Simulation summary

TaNb4Mo5 [P4/mmm] by SevenNet-l3i5 (machine-learned potential) -> lowest zone-center optical phonon frequency (negative if imaginary) 44.43 cm-1
ZrSn₃S₈ [P3m1, trigonal] by mTASK -> calculated maximum gap around the Fermi energy 2.089 eV, calculated energy gap between occupied and unoccupied states 2.089 eV
HfTaNbN₃ [P3m1, trigonal], neutral vacant tantalum site (Va_Ta) (site 2 of 2), 48-atom cell by BEEF-vdW -> near-Fermi-level density of states (DOS, window half-width ≈ 0.4 eV) 0.291 states/eV per atom
Y₂CuTe, (010) thin film, about 11 Å thick (on the ordered crystal's own axes), with S for the outermost Te by PBEsol+SOC -> near-Fermi-level density of states (DOS, window half-width ≈ 0.2 eV) 0.748 states/eV per atom